Simulation summary

Crystal	Space group	System	Method	Remark	Energy of substitution [eV]
MoS3TeV	#187	substitutional W impurity at the Mo site (next to 6 S), substitution level 1/6	r²SCAN+D3(BJ)	-	0.18
Ni9Sb2Zn	#123	substitutional Sn impurity at the Zn site, substitution level 1/4	r²SCAN+rVV10	doubtful: it includes the strain energy of another functional's geometry	0.05
Cd7MgSSe7	#156	substitutional Zn impurity at the Cd site (site 6 of 7), substitution level 1/21	PBEsol	-	-0.15
As7In8Sb	#115	substitutional Si impurity at the In site (next to 3 As and 1 Sb), substitution level 1/16	PBEsol	-	1.01
FeMn	#187	substitutional Cr impurity at the Fe site, substitution level 1/18	r2SCAN	-	0.03
elpasolite AlH6K2Li	-	substitutional Ba impurity at the K site, substitution level 1/8	LAK	doubtful	0.46
C4MoNbSi2	#156	substitutional P impurity at the Si site (site 1 of 2), substitution level 1/8	PET-OMat-S (machine-learned potential)	-	0.52
Ti4SnSiN2	P-6m2	C substituting for N, 1 in 8	HSE06	-	1.09